crystal & symmetry & functional & result \\
\hline
ScGa & Cmmm & DFT (r2SCAN) & closest Ga–Ga contact distance 2.67 Å; nearest-neighbour bond length d(Sc–Ga) 2.94 Å \\
Ca$_{5}$Al$_{2}$Sn$_{5}$ & C2/m & DFT (r2SCAN) & principal EFG component V$_{zz}$ at the Al site 2.30 ×10²¹ V/m²; EFG asymmetry (Al) 0.48; abs(C$_{Q}$) for Al 8.16 MHz; Al NQR frequency ν$_{NQR}$ (highest line) 2.35 MHz \\
ZrNi$_{5}$Si$_{2}$ & Immm & DFT (r2SCAN) & unscreened free-carrier plasma energy ħω_p 3.07 eV; smallest principal Drude plasma energy ħω_p 2.65 eV; lowest plasmon energy 18.45 eV; −ε$_{1}$/ε$_{2}$ at 633 nm 0.25; solar absorptance of an opaque sample 40 %; visible light transmittance of a 10 nm film 27 % \\
V$_{6}$CrCo & Pm$\bar{3}$ & DFT (r2SCAN) & unscreened free-carrier plasma energy ħω_p 3.01 eV; smallest principal Drude plasma energy ħω_p 2.69 eV; lowest plasmon energy 11.53 eV; −ε$_{1}$/ε$_{2}$ at 633 nm 0.26; solar absorptance of an opaque sample 32 %; visible light transmittance of a 10 nm film 12 % \\
K7CaLu2B15O30 & R32 & DFT (r2SCAN) & E(VB) − E(VB−1) 0.00 eV \\
Mn$_{5}$Cr(PO$_{4}$)$_{6}$ & P1 & r²SCAN+U & number of electrons in occupied 3d states per Mn atom 4.9; normalized first moment of the occupied Mn 3d projected density of states about the VBM -3.68 eV; number of electrons in occupied 3d states per Cr atom 4.0; normalized first moment of the occupied Cr 3d projected density of states about the VBM -2.42 eV; number of electrons in occupied 3p states per P atom 1.0; normalized first moment of the occupied P 3p projected density of states about the VBM -6.04 eV \\
Rb$_{2}$CdCl$_{3}$F & Immm & r²SCAN+rVV10 & distance to the convex hull 22 meV atom⁻¹; cohesive energy 3.29 eV/atom; mass density 3.60 g/cm^3 \\
Hf3SnB & Cmcm & DFT (r2SCAN) & number of electrons in occupied 5d states per Hf atom 3.0; occupied Hf 5d band center relative to the Fermi level -2.06 eV; number of electrons in occupied 5s states per Sn atom 1.3; occupied Sn 5s band center relative to the Fermi level -8.05 eV; number of electrons in occupied 5p states per Sn atom 3.0; occupied Sn 5p band center relative to the Fermi level -2.88 eV \\
Sc$_{3}$ZrRu & C2/m & DFT (r2SCAN) & absorption cross section per unit volume of a small sphere in water from 400 to 700 nm 15 μm²/μm³; absorption cross section per unit volume of a small sphere in water from 700 to 1350 nm 4.9 μm²/μm³ \\
Rb$_{2}$PdHBr$_{6}$ & C2/m & r²SCAN+rVV10 & average volume of rubidium atoms by Bader partitioning 28.6 Å3; average volume of palladium atoms by Bader partitioning 15.4 Å3; average volume of hydrogen atoms by Bader partitioning 3.7 Å3; average volume of bromine atoms by Bader partitioning 34.2 Å3 \\
Sc$_{6}$Ru$_{5}$Pt & Cmmm & DFT (r2SCAN) & bare plasma frequency ω$_{pl}$ 6.15 eV; RMS Fermi velocity 6.75 ×10⁵ m/s; ρ$_{0λ}$ product 9.23 ×10⁻¹⁶ Ω m²; min. plasma freq. 5.99 eV; plasma frequency along the direction where it is highest 6.36 eV; electrical resistivity times electron mean free path (ρ·λ) for transport along the best axis 8.67 ×10⁻¹⁶ Ω m² \\
Fr$_{2}$HgPdCl$_{6}$ & I4/mmm & r²SCAN+rVV10 & average volume of francium atoms by Bader partitioning 41.3 Å3; average volume of mercury atoms by Bader partitioning 21.1 Å3; average volume of palladium atoms by Bader partitioning 16.4 Å3; average volume of chlorine atoms by Bader partitioning 29.2 Å3 \\